Calculated properties

Q: What does r2SCAN + SOC give for Ba2MgAsP (Cmc2_1, no. 36) (remark: The undoped crystal's own electrons and holes change the coefficient by 10 μV/K or more up to 10¹⁸ per cm³ at 900 K, and the second set's often at heavier doping and lower temperature too. Those values hang on the gap, and on giving electrons and holes the same relaxation time. r2SCAN usually makes a gap too narrow. HSE06 gives these bands a gap of 1.37 eV)?
A: The number density of carriers of each sign without doping at 600 K is 1.1e+15 per cm³ and the number density of carriers of each sign without doping at 900 K is 8.2e+16 per cm³.

Q: What does r2SCAN and HSE06 give for CuSc2B4O10 (P2_1/c, no. 14)?
A: The static relative permittivity is 11.4.

Task: estimate the r2SCAN+U result for Ruddlesden-Popper Sr3Mn2O7 (at 300 K).
Answer: cutoff frequency for 50% of the phonon heat transport in 100 nm grains 115 cm-1 and cutoff frequency for 90% of the phonon heat transport in 100 nm grains 376 cm-1

Task: estimate the r2SCAN+rVV10 result for AgMg2GaTe4 (I-42m, no. 121) (at 300 K).
Answer: phonon thermal conductivity (κ_ph) 2.6 W/(m·K), lattice thermal conductivity κ_l in the absence of isotopic disorder 2.6 W/(m·K), polycrystalline lattice thermal conductivity (100 nm grain size) 1.4 W/(m·K), lattice thermal diffusivity 2.1 mm²/s, constant-volume heat capacity 1.24 MJ/(m³ K) and specific-heat-weighted anharmonic phonon linewidth in percent of frequency 1.5

Q: What does DFT (r2SCAN) give for Ca3Cu2Zn2As4 (P-3m1, no. 164) (at 300 K)?
A: The median phonon mean free path for heat conduction is 26 nm, the thermal-conductivity-weighted median phonon group velocity is 2.5 km/s and the median relaxation time τ of the heat carriers is 10 ps.

Task: estimate the DFT (r2SCAN) result for La3BeInS7 (P6_3, no. 173).
Answer: static relative permittivity 18.2

Q: What does DFT (r2SCAN) give for GeSiS4 (I-4, no. 82)?
A: The elastic stiffness C11 is 51.9 GPa, the elastic stiffness C12 is -1.4 GPa, the elastic stiffness C13 is 26.7 GPa, the elastic stiffness C33 is 49.3 GPa, the elastic stiffness C44 is 31.8 GPa and the elastic stiffness C66 is 14.6 GPa.

Task: estimate the HSE06 + SOC result for n-type carriers in PbC12N4H10Cl2 (P-1, no. 2).
Answer: S (300 K, doping 1e+18 cm⁻³) -625 uV/K, S (300 K, doping 1e+19 cm⁻³) -427 uV/K, S (300 K, doping 1e+20 cm⁻³) -232 uV/K and S (300 K, doping 1e+21 cm⁻³) -58 uV/K

Task: estimate the r2SCAN + SOC result for Ag8SF6 (R-3, no. 148) (remark: The undoped crystal's own electrons and holes change the coefficient by 10 μV/K or more up to 10¹⁸ per cm³ at 300 K, up to 10²⁰ at 600 K and up to 10²⁰ at 900 K, and the second set's often at heavier doping and lower temperature too. Those values, of which some even have their sign reversed, hang on the gap, and on giving electrons and holes the same relaxation time. r2SCAN usually makes a gap too narrow. HSE06 gives these bands a gap of 1.08 eV).
Answer: number density of carriers of each sign without doping at 300 K 8.3e+16 per cm³, number density of carriers of each sign without doping at 600 K 5.2e+18 per cm³ and number density of carriers of each sign without doping at 900 K 2.6e+19 per cm³

Task: estimate the DFT (r2SCAN) result for La2N2S (C2/c, no. 15).
Answer: percent a-axis strain at 1% volumetric strain 0.32, relative change in lattice constant b (%) for a volume expansion of 1% 0.36 and relative change in cell parameter c (%) for a relative volume change of 1% 0.36

Task: estimate the r2SCAN + SOC result for holes in Bi2Mg4O9 (P-3c1, no. 165) (remark: The holes are so heavy that they may hop rather than move in bands, which the calculation assumes).
Answer: S (600 K, doping 1e+18 cm⁻³) 833 uV/K, S (600 K, doping 1e+19 cm⁻³) 635 uV/K, S (600 K, doping 1e+20 cm⁻³) 437 uV/K and S (600 K, doping 1e+21 cm⁻³) 240 uV/K

Q: What does DFT (r2SCAN) give for BaAl4O7 (Pnma, no. 62) (at 600 K)?
A: The phonon thermal conductivity (κ_ph) is 1.7 W/(m·K), the lattice thermal conductivity κ_l in the absence of isotopic disorder is 1.7 W/(m·K), the polycrystalline lattice thermal conductivity (100 nm grain size) is 1.7 W/(m·K), the lattice thermal diffusivity is 0.63 mm²/s, the constant-volume heat capacity is 2.71 MJ/(m³ K) and the specific-heat-weighted anharmonic phonon linewidth in percent of frequency is 6.5.